First-principles data

| crystal | space group | case | method | result |
|---|---|---|---|---|
| Au3 Ca1 Y2 | P4/mmm | - | GGA-PBEsol | density of states within about 0.2 eV of the Fermi energy 0.666 states/eV per atom; direction-averaged Drude plasma frequency 5.158 eV; basal-plane Drude plasma energy ħω_p 5.467 eV; ωp ∥ c 4.475 eV; directionally averaged resistivity–mean free path product 12.25 10⁻¹⁶ Ω m²; product of resistivity and electron mean free path in the ab plane 11.04 10⁻¹⁶ Ω m² |
| Mo4 Nb1 Si1 | Amm2 | +2% uniaxial strain along [001] | HSE | density of states within about 0.2 eV of the Fermi energy 0.641 states/eV per atom; energy relative to the unstrained structure 5.118 meV atom⁻¹; uniaxial stress σ (positive in tension) 5.289 GPa |
| Hf3 S1 | R-3c | on the lattice of Ti3S | r²SCAN | density of states within about 0.2 eV of the Fermi energy 0.449 states/eV per atom |
| Al2 Nb1 Rh1 Ru2 | P4mm | - | optB88-vdW | density of states within about 0.2 eV of the Fermi energy 0.500 states/eV per atom |